hexagonal BNO$_{12}$Ti$_{6}$ (space group P-6, hexagonal) was studied in DFT-r2SCAN (remark: without LO-TO splitting), where its highest optical phonon frequency at Γ equals 1327 cm^-1. SnGeTeSe (space group Pmn21) (temperature: 900, bands: hse06, carriers: holes, doping: 19) was studied in AMSET without the carriers' screening of phonons (r²SCAN's bands fitted to HSE06's, with spin-orbit coupling), where its polar optical phonon (POP) fraction of intrinsic hole scattering at 900 K equals 88 %, its polar optical phonon scattering rate of holes in the pure crystal at 900 K equals 110.5 per ps, its p-type conductivity at p = 10¹⁹ cm⁻³ and 900 K (AMSET) equals 47 S/cm and its Seebeck coefficient calculated with AMSET at 900 K and a hole concentration of 10¹⁹ cm⁻³ equals 379 μV K⁻¹. Ca4Pb6Si6O21Cl2 (space group P63/m) was studied in r²SCAN+rVV10, where its net magnetic moment μ equals 0.0 μB/atom. monoclinic As$_{3}$GaGeMg (space group Cc, monoclinic) was studied in r²SCAN+rVV10, where its net magnetic moment μ equals 0.0 μB/atom. Within r²SCANh, InGa4Al5Sb8As2 (space group P2) is found to have a heat of formation of -0.3 eV atom⁻¹. Within DFT-r2SCAN, the (103) surface of tetragonal ReOsAl intermetallic (space group I4mm, tetragonal) is found to have a surface formation energy of 2.4 J/m². Within DFT-r2SCAN, the (100) surface of monoclinic thallium nickel manganese oxide (Tl$_{2}$NiMnO$_{6}$) (space group P2$_{1}$/c, monoclinic) is found to have a surface formation energy of 1.2 J/m². Within r²SCAN+rVV10, the (001) surface of monoclinic indium gallium nitride (In$_{4}$GaN$_{5}$) (space group P2$_{1}$, monoclinic) is found to have a surface formation energy of 1.8 J/m². Within DFT-r2SCAN, rhombohedral Fe$_{6}$InLaPt$_{2}$Sb$_{24}$ (space group R-3, rhombohedral) is found to have a density ρ of 8.30 g/cc, an energy relative to competing phases of 44 meV per atom and a cohesive energy of the solid of 3.30 eV atom⁻¹. Within DFT-r2SCAN, tetragonal Ge$_{2}$O$_{6}$Sb (space group P4$_{2}$/mnm, tetragonal) is found to have a transparency bandwidth above the lowest plasmon energy of 0.19 eV, a bandwidth of hyperbolic dispersion of 0.19 eV, a C*$_{ab}$ of 21, a perceptual lightness L* of 39, a colour coordinate a* of 11 and a b* of 18. Within DD-r²SCANH with spin-orbit coupling, rhombohedral calcium cadmium oxide (Ca$_{3}$CdO$_{4}$) (space group R-3m, rhombohedral) is found to have a calculated E$_{gap}$ of 5.3 eV. Within r²SCAN+rVV10, tetragonal F$_{2}$IIn$_{2}$ (space group I4/mmm, tetragonal) is found to have an atomic volume of 21 Å^3/atom.